First-principles data

| formula | space group | case | method | remark | result |
|---|---|---|---|---|---|
| LuAgS2 | #109 | under 1.5 GPa | DFT-PBEsol | - | mh* (harmonic average over directions) 0.510 m₀ |
| C18H16Cl2N4Pd | #2 | under 1 GPa | DFT-r2SCAN | doubtful | effective mass of electrons 8.50 m₀ |
| Cu3BiS4 | #121 | - | DFT-r2SCAN | - | volume 20.2 A^3/atom |
| W2ReSSe5 | #8 | biaxially strained by +1.5% in the (001) plane | r2SCAN+D3(BJ) | - | longest Re–X distance (X = first-shell neighbor) 2.542 Å; lattice strain perpendicular to the (001) planes -0.988 % |
| Fe6CoPtNi4 | #38 | - | GAM | - | total magnetic moment per atom 1.81 μB/atom |
| NaBaVF6 | P312 | +1% biaxial strain in the (0001) plane | TASK | - | largest local spin magnetic moment μ_spin 1.970 μ_B |
| FePt3Cu2 | #123 | - | DFT-HSE06 | without LO-TO splitting | top zone-centre optical mode 229 cm⁻¹ |
| NbTi2SSe5 | #156 | biaxially strained by +1% in the (0001) plane | r2SCAN+rVV10 | - | a 3.540 Å; lattice parameter c 18.15 Å; density 5.188 g/cm3; average nearest-neighbour interatomic distance 2.546 Å; minimum first-shell distance around Se 2.548 Å; longest Se–X distance (X = first-shell neighbor) 2.611 Å |
| CI3F | #62 | under 6 GPa | r2SCAN+D3(BJ) | doubtful | effective mass of electrons 1.12 m₀ |
| ScFe5 | #191 | - | DFT-r2SCAN | - | N(E) within ~0.2 eV of EF 0.838 states/eV per atom; degree of spin polarisation around EF -64.58 %; largest local spin magnetic moment μ_spin 2.621 μ_B |
| Fe5B2 | #65 | - | DFT-HSE06 | - | N(E) within ~0.2 eV of EF 0.261 states/eV per atom; degree of spin polarisation around EF -27.27 %; largest local spin magnetic moment μ_spin 3.039 μ_B |
| WV2O6 | P42/mnm | -1.5% uniaxial strain along [100] | DFT-r2SCAN | - | calculated band-gap energy 0.00 eV |